First-principles data

formula  case  method  remark  NQCC C_Q for Ga-71 [MHz]
a-InGaZnO<sub>4</sub> cooled at a rate of 3 × 10¹² K/s  Ga atom (bonded to 4 O; 2.43 Å from the defect) at interstitial H (charge -1; as a hydroxyl; nearest metals Ga at 2.4 Å, Zn at 2.5 Å, Zn at 2.6 Å, In at 2.7 Å and In at 2.8 Å)  HSE06 on r²SCAN geometries  such values missed their lab check; a learned potential made the glass; metals trap two of the electrons, and in HSE06 such forms are almost never as stable as charge +1; includes a lasting rearrangement of the glass  -15.1